Calculated properties

Calculations on the (100) surface of SrZnO2 (Pnma) (5.8 Å film) with HSE yield an average nearest-neighbor distance of 2.002 angstrom, a separation of the film's two opposite outermost atomic planes of 6.352 angstrom and a shortest nearest-neighbor distance of 1.796 angstrom. With PET-OMat-S (machine-learned potential), we obtain for AlZnMg3 (C2/m, monoclinic) a cell volume per atom of 20.3 Å3/atom. Calculations on a (110) film of Zr2MnRh (about 11 Å thick, with Ti for the outermost Mn) with GGA-PBEsol yield a mean density of states in a window of roughly ±0.2 eV centred on E_F of 0.945 states/eV per atom, a spin polarization around the Fermi energy of 15.30 % and a largest atomic spin magnetic moment of 0.768 Bohr magnetons. With r²SCAN, we obtain for a neutral vacant carbon site (VC) (site 3 of 5) in Si6C5Ge (Pm, monoclinic) (cell size N_atoms = 24) a mean density of states in a window of roughly ±0.4 eV centred on E_F of 0.107 states/eV per atom.